According to SevenNet-0+D3(BJ) (machine-learned potential), an ultrathin sheet of rhombohedral ordered Mo0.25W0.75S2 [R3m] (1L) has an energy of cleavage of 0.5 J m⁻².

According to PBEsol, Cu4ZrPd3 [Im-3m] (remark: doubtful: the cell and its end members may not have kept one structure) has an energy relative to the composition-weighted average of CuZr and CuPd in their Pm-3m forms of -49.16 meV per atom.